DFT results

DFT (r2SCAN) gives Mg₂VN₃ in C2/m, no. 12 an energy of formation of -1.0 eV per atom. DFT (r2SCAN) gives LiNi3N in Pm-3m a volume of 10 Å³ per atom. isotropic Eliashberg theory in r2SCAN predicts that Nb₂GeB₂ in P6₃/mmc, no. 194 has a superconducting temperature by isotropic Eliashberg theory in r2SCAN of 0.3 K. r2SCAN, harmonic predicts that RbK₂Ag₃Bi₂ in R3̄m, no. 166 (element: Rb) has a lowest optical phonon at Γ (negative if imaginary) by r2SCAN of 47 cm⁻¹, a highest phonon at Γ without the LO shift by r2SCAN of 174 cm⁻¹, a lowest phonon among the waves that double the cell (negative if imaginary) by r2SCAN of 23 cm⁻¹, a most imaginary phonon (negative, or 0 if there is none) by r2SCAN of 0 cm⁻¹, a top of the phonon spectrum by r2SCAN of 177 cm⁻¹ and a mean phonon frequency by r2SCAN of 80 cm⁻¹. DFT (r2SCAN) predicts that KLiHgS2 in P3m1 has a net moment of 0.0 μB per atom. r2SCAN+rVV10 gives CaLa₃Si₈ in P4̄m2, no. 115 an energy of formation of -0.7 eV per atom. DFT (r2SCAN) gives KNbO2(OH)2 in Ama2 a volume of 11 Å³ per atom. r2SCAN+rVV10 gives Li₂CaGe₂ in R3̄m, no. 166 a volume of 20 Å³ per atom. DFT-PBEsol predicts that NiIrZn2 in Fm-3m has a resistivity at 300 K of a square wire 8 nm wide of 21.5 μΩ cm. r2SCAN+rVV10 predicts that Ca₂AlSiH₂ in R3m, no. 160 has a net moment of 0.0 μB per atom. DFT (r2SCAN) gives Li2Cu2ZrS4 in C2/m an electronic permittivity of 8.18, a lowest optical vibration at Γ of 62 cm⁻¹, a highest vibration at Γ, with the longitudinal shift of 397 cm⁻¹ and a mean frequency of the polar vibrations of 95 cm⁻¹. r2SCAN+rVV10 predicts that NaAuS in Cmcm has a density of 6.25 g/cm³ and a cohesive energy of 3.39 eV/atom.